First-principles data

lone In ad-atom on Mo(110)
functional: transition-state theory on r2SCAN+rVV10
remark: this method missed its lab check on barriers
single-path hopping rate in the most favourable direction at 25 °C: 2.6e+07 s⁻¹
single-path hopping rate in the most favourable direction at 100 °C: 2.4e+08 s⁻¹
single-path hopping rate in the most favourable direction at 250 °C: 3.2e+09 s⁻¹
single-path hopping rate in the most favourable direction at 400 °C: 1.3e+10 s⁻¹